crystal	symmetry	case	theory	result
SrY₂Co₂Si₃O₁₂	I4₁/acd	-	r2SCAN+U	formation energy -3.06 eV per atom
FeB₇As₈O₃₂	I4̄	-	r2SCAN+U	formation energy -1.85 eV per atom
Ba₂₃HgSb₈(BO₃)₈	P3m1	(0001) surface plane	r2SCAN meta-GGA	surface energy 0.45 J/m²
Ac4SiP2Se	P4/mmm	-	r2SCAN+rVV10	formation energy -1.61 eV per atom